DFT results

Crystal & System & Method & Remark & Result \\
\hline
bond-breaking step that turns adsorbed Hf(NH$_3$)F into adsorbed Hf(NH$_3$) plus fluorine adatom on Hf/N-terminated HfN(100) & - & rev-vdW-DF2 & this method missed its lab check & activation barrier relative to the adsorbed reactant 1.08 eV \\
CH$_3$CH$_2$OH(ads) → CH$_3$CH$_2$O(ads) + H(ads) on Ru(0001) at a CO precoverage of 9.8 nm⁻² & 1.02 nm² of surface per periodic cell & r2SCAN+rVV10//rev-vdW-DF2 & the same calculation in rev-vdW-DF2 missed its lab check on clean surfaces' barriers; the barrier may be too high, as the path starts above the reactants' lowest state & activation barrier relative to the adsorbed reactant 1.13 eV; activation barrier for the back reaction starting from separately adsorbed products 1.54 eV; transition-state energy relative to that on the clean surface, both referenced to the gas phase 0.11 eV \\
the reaction CH3OH* → CH3O* + H* on Ir(211) precovered with 1.6 hfac per nm² & 1.82 nm² cell, hfac: hexafluoroacetylacetonate & r2SCAN+rVV10//rev-vdW-DF2 & the same calculation in rev-vdW-DF2 missed its lab check on clean surfaces' barriers & activation barrier relative to the adsorbed reactant 0.98 eV; activation barrier for the back reaction starting from separately adsorbed products 1.35 eV \\
the reaction Al(CH3CH(CH2)CH3)(CH3O)* → Al(CH3CH(CH2)CH3)* + CH3O* on Al-terminated D023-ZrAl3(110) & - & rev-vdW-DF2 & this method missed its lab check & activation barrier relative to the adsorbed reactant 0.61 eV \\